DFT results

Q: What does DFT (r2SCAN) give for Sb substituting for Ga (Sb_Ga) in cubic GaP (ground-state structure at each charge state q) (remark: not checked against measurements)?
A: The one third of the trace of the isotropic elastic dipole tensor, Tr(P)/3, in the +2 charge state with the Fermi energy at the valence-band edge (positive if the defect expands the lattice) is 7.9 eV.

Task: estimate the DD-r2SCAN result for Mn on Zn's site in zinc-blende ZnSe (F-43m) (in its lowest form at each charge) (remark: not checked against measurements).
Answer: one third of the trace of the isotropic elastic dipole tensor, Tr(P)/3, in the 0 charge state (positive if the defect expands the lattice) 2.4 eV

Task: estimate the DFT (r2SCAN) result for an interstitial He atom (He_i) in zinc blende InP (F-43m) (in the energetically most favorable arrangement on its migration route) (remark: a rival form or path lies close; this method missed its lab check).
Answer: one third of the trace of the isotropic elastic dipole tensor, Tr(P)/3, in the 0 charge state (positive if the defect expands the lattice) 1.7 eV

Task: estimate the DFT (r2SCAN) result for Be on Ag's site in Ag (Fm-3m) (remark: the same calculation in PBEsol missed its lab check).
Answer: isotropic elastic dipole (positive for lattice expansion) -4.6 eV

Q: What does DFT (r2SCAN) give for Ta substituting for Ga (Ta_Ga) in zinc blende GaAs (F-43m) (ground-state structure at each charge state q)?
A: The one third of the trace of the isotropic elastic dipole tensor, Tr(P)/3, in the 0 charge state (positive if the defect expands the lattice) is 3.6 eV.

Q: What does DD-r2SCAN give for the P-Bi pair (P_Ge–Bi_Ge) in diamond-cubic Ge (Fd-3m) (ground-state structure at each charge state q) (remark: the pair may not be bound)?
A: The one third of the trace of the isotropic elastic dipole tensor, Tr(P)/3, in the +2 charge state with the Fermi energy at the valence-band edge (positive if the defect expands the lattice) is 7.4 eV.

Task: estimate the hybrid DFT (HSE06) result for an interstitial He atom (He_i) in B1 MgO (in the energetically most favorable arrangement on its migration route) (remark: not checked against measurements).
Answer: one third of the trace of the isotropic elastic dipole tensor, Tr(P)/3, in the 0 charge state (positive if the defect expands the lattice) 6.9 eV

Task: estimate the RPBE result for an interstitial C atom (C_i) in fcc Ni (in the energetically most favorable arrangement on its migration route) (remark: this method missed its lab check).
Answer: isotropic elastic dipole (positive for lattice expansion) 8.3 eV

Task: estimate the DD-r2SCAN result for Ti on Zn's site in zinc-blende ZnS (F-43m) (in its lowest form at each charge) (remark: not checked against measurements).
Answer: one third of the trace of the isotropic elastic dipole tensor, Tr(P)/3, in the +2 charge state with the Fermi energy at the valence-band edge (positive if the defect expands the lattice) 6.6 eV